Computed values

formula, space group, method, result
La4As3, I-43d, r2SCAN+rVV10, magnitude of C_Q(As) 36.5 MHz; highest As NQR frequency 18.3 MHz
CaIn2F8, C2/m, r2SCAN, magnitude of C_Q(In) 320 MHz; highest In NQR frequency 51.2 MHz